Computed values

- GaIn2N3 (Cmc21): PET-OMAD-S (machine-learned potential) formation energy -0.20 eV per atom
- BiSbSeTe2 (P21/m), atomically thin sheet, number of layers: 2: GGA-PBE ionization potential 5.00 eV
- CdZnC2O6 (R-3): HSE06@PBE calculated band gap 4.93 eV
- 4H-SiC, N atom occupying a C lattice site (site 2 of 2), substituted fraction x = 1/16: HSE (remark: doubtful) net spin moment of the cell 0.500 μB, largest spin moment on one atom 0.007 μB